MgI₂·8H₂O (#64)
functional: r²SCAN+rVV10 shifted to the HSE06 gap
E_onset (direct absorption, α = 1/μm): 5.18 eV
calculated absorption onset relative to the band gap: 0.14 eV
E_onset (direct absorption, α = 10/μm): 5.82 eV
direct optical absorption coefficient α at λ = 589 nm: 0.00 per μm
limiting efficiency of a 0.5-micrometre-thick solar cell based on the direct absorption spectrum: 0.0 %